Calculated properties

NpTeO5, sheet; HSE06; calculated VBM–CBM gap: 3.40 eV
AgBiTe (space group C2/c, #15); AM05; calculated VBM–CBM gap: 0.18 eV